First-principles data

isolated slab with 8 metal-atom layers built from bulk ferroelectric Pca21 HfO2 in the (011) orientation, polar axis c, with 3 NH3 taken up on each face per 37 Å² cell | r²SCAN+rVV10 (remark: not checked against measurements; includes the effect of the field from its faces' net charge; it may have no barrier to the lower form; only metastable) | E_rel with respect to the lowest minimum located for this film: 3 meV per cation